Simulation summary

According to PET-OMAD-S (machine-learned potential), Al6YLu (space group P4/mmm, no. 123) has a K_0 of 71 GPa.
According to r2SCAN, Cs2Rh2NiS4 (space group Cmcm) has a formation enthalpy of -0.87 eV atom⁻¹.
According to SCAN+rVV10, SnAgU (space group P6_3/mmc, no. 194) has a mean atomic volume of 21.4 Å³ per atom.
At the r2SCAN level, SrGaTaO5 (space group C2/c) shows a mean atomic volume of 13.7 Å³ per atom.